DFT results

[HSE06 on r2SCAN geometries] non-crystalline InGaZnO4, In atom (neighbours O at 2.11, 2.12, 2.12, 2.20, 2.26 and 2.34 Å; nearest metal In at 3.16 Å; 4.02 Å from the defect) at an O vacancy holding two H (charge +1; as one H on metal and a hydroxyl; the missing O was bonded to 1 In and 2 Ga; nearest metals Ga at 2.0 Å, Ga at 2.2 Å, In at 2.3 Å, Zn at 2.9 Å and Zn at 3.0 Å) (remark: a learned potential made the glass; it may ionize in a larger cell; this form is never the stable one in HSE06): s-projected atomic spin population (PAW sphere) = 0.005 electrons, np↑ − np↓ within the atomic PAW sphere = 0.001 electrons, d component of the site-projected spin magnetisation (PAW sphere) = 0.000 electrons